- 4-atom tantalum nucleus on clean TiN(111) (Ti-terminated), lowest form found, unreacted with the surface: RPBE (remark: the same calculation in r2SCAN+rVV10 missed its lab check; the program warned about an electronic state; the slab's magnetism may be an artefact) energy gain per atom on clustering of isolated adatoms (positive if clustering is favorable) 0.98 eV, energy required to detach a single atom from the cluster onto the bare surface as an isolated adatom 1.34 eV
- Si–O bond-breaking reaction of H3PO4 with the gallium silicate cluster Si(OH)3-OGa(OH)2(H2O) in water, 3 further explicit waters, etchant at 1 mol/L, associative path: LC-ωPBE-D3(BJ)/SMD//B3LYP-D4 (remark: this method missed its lab check; the change with temperature is unreliable; the metal has fewer neighbors than in many solids, so may react far more easily than its film; the metal may hold too few waters; forms with a further bridge, which can be much lower, were left out) common logarithm of the transition-state theory (TST) rate per bond per second in 1 molar etchant at 80 °C 4.4, common logarithm of the transition-state theory (TST) rate per bond per second in 1 molar etchant at 160 °C 3.7